Task: estimate the transition-state theory on r²SCAN+rVV10 result for the reaction N-H* + AlMe3 → N-AlMe2* + CH4 (first ligand exchange) on dimerized silicon (100)-(2×1) whose dimers each carry one hydrogen atom and one NH2 group, the latter always on the same side of the row (1.18 nm² cell) (remark: this method missed its lab check on barriers).
Answer: log10 of the reaction rate per free site (s⁻¹) from the gas phase at 1 Torr and 300 °C 2.1, log10 of the reaction rate per free site (s⁻¹) from the gas phase at 1 Torr and 400 °C 1.7, log10(k_f/s⁻¹) at 100 °C starting from the adsorbed pre-reaction complex -0.2, log10(k_f/s⁻¹) at 200 °C starting from the adsorbed pre-reaction complex 2.5, log10(k_f/s⁻¹) at 300 °C starting from the adsorbed pre-reaction complex 4.3 and log10(k_f/s⁻¹) at 400 °C starting from the adsorbed pre-reaction complex 5.6

Task: estimate the transition-state theory on r²SCAN+rVV10 result for the etch step (*O)3Si(CF3) + HCl(g) → (*O)3SiCl + CHF3(g) (HCl replacing CF3) on α-cristobalite SiO2 cut along the (101) plane and hydroxylated to 4.9 Q³ Si–OH groups per nm² (1.63 nm² cell) (remark: this method missed its lab check on barriers).
Answer: log10 of the reaction rate per free site in s⁻¹ from the gas phase at 1 Torr and 25 °C -34.7, log10 of the reaction rate per free site in s⁻¹ from the gas phase at 1 Torr and 250 °C -18.5, log10 of the reaction rate per free site in s⁻¹ from the gas phase at 1 Torr and 600 °C -9.8, log₁₀[k(25 °C)/s⁻¹] for reaction from the adsorbed complex -29.3, log₁₀[k(250 °C)/s⁻¹] for reaction from the adsorbed complex -11.4 and log₁₀[k(600 °C)/s⁻¹] for reaction from the adsorbed complex -1.9

Task: estimate the transition-state theory on rev-vdW-DF2//r²SCAN+rVV10 result for the reaction PH3(g) → PH2* + H* (dissociative adsorption) at the two atoms of one dimer (bare Si and bare Si) on clean Si0.5Ge0.5(001)-2×1 (2.46 nm² cell) (remark: r2SCAN+rVV10 missed its lab check on barriers; one random arrangement of the alloy).
Answer: log10 of the reaction rate per free site in s⁻¹ from the gas at 1 Torr and 400 °C 4.5, log10 of the reaction rate per free site in s⁻¹ from the gas at 1 Torr and 600 °C 4.0, log10 of the reaction rate per free site in s⁻¹ from the gas at 1 Torr and 800 °C 3.8, log10 of the reaction rate per free site in s⁻¹ from the gas at 1 Torr and 1000 °C 3.6, lg(k/s⁻¹), adsorbed state → TS, at 400 °C 6.7 and lg(k/s⁻¹), adsorbed state → TS, at 600 °C 8.1

Task: estimate the transition-state theory on r²SCAN+rVV10 result for the reaction CH3(g) + H* → CH4(g) (abstraction by a radical) at a surface Si atom at a step's edge on H-terminated 4H-SiC(000-1) with bilayer steps (2.62 nm² cell) (remark: this method missed its lab check on barriers).
Answer: log10 of the reaction rate per free site in s⁻¹ from the gas at 1 Torr and 1100 °C 3.8, log10 of the reaction rate per free site in s⁻¹ from the gas at 1 Torr and 1350 °C 4.0 and log10 of the reaction rate per free site in s⁻¹ from the gas at 1 Torr and 1600 °C 4.1

Task: estimate the transition-state theory on HSE06-D3(BJ)//r²SCAN+rVV10 with a CCSD(T) cluster correction result for the etch step (*N)2(*NH)SiBr + HF(g) → (*N)2(*NH)SiF + HBr(g) (HF replacing Br) on β-Si3N4(0001) with 6.0 NH2 and 6.0 NH per nm² (1.50 nm² cell) (remark: r2SCAN+rVV10 missed its lab check on barriers).
Answer: log10 of the reaction rate per free site in s⁻¹ from the gas phase at 1 Torr and 250 °C -7.8, log10 of the reaction rate per free site in s⁻¹ from the gas phase at 1 Torr and 600 °C -3.2, log₁₀[k(25 °C)/s⁻¹] for reaction from the adsorbed complex -17.0, log₁₀[k(250 °C)/s⁻¹] for reaction from the adsorbed complex -3.9 and log₁₀[k(600 °C)/s⁻¹] for reaction from the adsorbed complex 3.1

Task: estimate the transition-state theory on r²SCAN+rVV10 result for the reaction GeCl4(g) → GeCl3* + Cl* (dissociative adsorption) at two bonded surface atoms (bare Ge and bare Ge) on H-covered Ge(110) surface, apart from the reacting sites (1.36 nm² cell) (remark: this method missed its lab check on barriers).
Answer: log10 of the reaction rate per free site in s⁻¹ from the gas at 1 Torr and 300 °C 1.8, log10 of the reaction rate per free site in s⁻¹ from the gas at 1 Torr and 400 °C 1.7, log10 of the reaction rate per free site in s⁻¹ from the gas at 1 Torr and 500 °C 1.7, lg(k/s⁻¹), adsorbed state → TS, at 300 °C 9.9, lg(k/s⁻¹), adsorbed state → TS, at 400 °C 10.2 and lg(k/s⁻¹), adsorbed state → TS, at 500 °C 10.5